First-principles data

We ran DFT-r2SCAN on Y3Ir2Si3 in Cmcm and found that its Vzz at the Ir nucleus is 14.0 ×10²¹ V/m², its (Vxx − Vyy)/Vzz at the Ir site is 0.70, its Ir quadrupolar coupling magnitude is 276 MHz and its highest Ir NQR frequency is 149 MHz.
We ran r2SCAN with spin–orbit coupling on AgMn₂Zn₉ in P4/mmm and found that its magnetocrystalline anisotropy coefficient is 0.21 MJ/m³ and its E_MCA is 0.11 meV per magnetic atom.
We ran DFT-r2SCAN on SrPt2Ge in Pnma and found that its (Vxx − Vyy)/Vzz at the Ge site is 0.08.
We ran DFT-r2SCAN on MgO₆Os₂ in P4₂/mnm and found that its Os quadrupolar coupling magnitude is 160 MHz and its highest Os NQR frequency is 88.4 MHz.
We ran DFT-r2SCAN on amorphous Zr51Mo49 (remark: a learned potential made the glass) and found that its Young's modulus (Y) is 72.922 GPa.
When KMnHP3O10 in P-1 is calculated with r2SCAN+U shifted to the HSE06 gap, the threshold energy for direct absorption of 10 per micrometer is 6.42 eV.
We ran DFT-r2SCAN on CaIrO₆Y in P3̄1c and found that its density of states at the Fermi energy including spin-orbit interaction is 0.39 per eV per atom.
We ran DFT-r2SCAN on CuO₁₂Ru₃ in R3c and found that its avg. spin mag. moment per Cu (own + induced) is 0.16 μB and its avg. spin mag. moment per Ru (own + induced) is 0.34 μB.